PET-OMat-S (machine-learned potential) predicts that ordered Hf0.5Ti0.5O2 (100) (space group I-4m2) (d_slab = 7.8 Å) has a surface energy per unit area of 0.7 J/m².